Computed values

compound & symmetry & method & result \\
\hline
tetragonal La$_4$Ni$_4$Bi$_3$Sb$_5$ & P$\bar{4}$m2, no. 115 & r2SCAN+rVV10 & average Bader volume per La atom 22.9 Å³; average Bader volume per Ni atom 14.7 Å³; average Bader volume per Bi atom 33.9 Å³; average Bader volume per Sb atom 29.5 Å³ \\
Ti3AgN & Pm-3m, No. 221 & r2SCAN & average Bader volume per Ti atom 10.9 Å³; average Bader volume per Ag atom 26.2 Å³; average Bader volume per N atom 11.8 Å³ \\
Ti2Nb2Ir & I4/mmm & r2SCAN & average Bader volume per Ti atom 10.5 Å³; average Bader volume per Nb atom 18.7 Å³; average Bader volume per Ir atom 23.2 Å³ \\
monoclinic WFePt$_6$ & C2/m, no. 12 & r2SCAN & average Bader volume per W atom 12.4 Å³; average Bader volume per Fe atom 9.9 Å³; average Bader volume per Pt atom 16.3 Å³ \\
orthorhombic KZrSnF$_7$ & Pmna, no. 53 & r2SCAN & average Bader volume per K atom 20.7 Å³; average Bader volume per Zr atom 9.3 Å³; average Bader volume per Sn atom 23.4 Å³; average Bader volume per F atom 14.4 Å³ \\
CaPdAg4 & F-43m & r2SCAN & average Bader volume per Ca atom 13.7 Å³; average Bader volume per Pd atom 24.1 Å³; average Bader volume per Ag atom 19.3 Å³ \\
SnVTe4 & C2/m & r2SCAN+rVV10 & average Bader volume per Sn atom 20.8 Å³; average Bader volume per V atom 11.8 Å³; average Bader volume per Te atom 35.8 Å³ \\
tetragonal Ba$_5$InGa$_2$ & I4/mcm, no. 140 & r2SCAN & average Bader volume per Ba atom 37.1 Å³; average Bader volume per In atom 69.5 Å³; average Bader volume per Ga atom 42.5 Å³ \\
monoclinic C$_5$H$_5$BrCuIN$_2$ & P2$_1$/c, no. 14 & r2SCAN+rVV10 & average Bader volume per Cu atom 14.5 Å³; average Bader volume per C atom 9.5 Å³; average Bader volume per N atom 14.0 Å³; average Bader volume per H atom 5.0 Å³; average Bader volume per I atom 39.8 Å³; average Bader volume per Br atom 35.9 Å³ \\
orthorhombic EuYbInS$_4$ & Pnma, no. 62 & r2SCAN+rVV10 & average Bader volume per Eu atom 19.4 Å³; average Bader volume per Yb atom 15.0 Å³; average Bader volume per In atom 19.2 Å³; average Bader volume per S atom 32.8 Å³ \\
monoclinic SrAl$_2$SiO$_6$ & C2/c, no. 15 & r2SCAN & average Bader volume per Sr atom 16.7 Å³; average Bader volume per Al atom 3.8 Å³; average Bader volume per Si atom 2.7 Å³; average Bader volume per O atom 17.3 Å³ \\
hexagonal La$_3$IrIn$_5$ & P$\bar{6}$2m, no. 189 & r2SCAN & average Bader volume per La atom 24.6 Å³; average Bader volume per Ir atom 27.6 Å³; average Bader volume per In atom 28.0 Å³ \\
tetragonal CaLaBi & I4/mmm, no. 139 & r2SCAN+rVV10 & average Bader volume per Ca atom 16.5 Å³; average Bader volume per La atom 30.1 Å³; average Bader volume per Bi atom 51.6 Å³ \\
monoclinic Mg$_4$Pt$_2$Au$_3$ & C2/m, no. 12 & r2SCAN & average Bader volume per Mg atom 5.4 Å³; average Bader volume per Pt atom 26.4 Å³; average Bader volume per Au atom 24.8 Å³ \\
tetragonal LaRhPdGe$_2$ & P4/nmm, no. 129 & r2SCAN & average Bader volume per La atom 21.1 Å³; average Bader volume per Rh atom 19.5 Å³; average Bader volume per Pd atom 20.3 Å³; average Bader volume per Ge atom 17.0 Å³ \\
monoclinic C$_{20}$H$_{19}$Br & Pc, no. 7 & r2SCAN+rVV10 & average Bader volume per C atom 10.5 Å³; average Bader volume per H atom 6.4 Å³; average Bader volume per Br atom 37.0 Å³ \\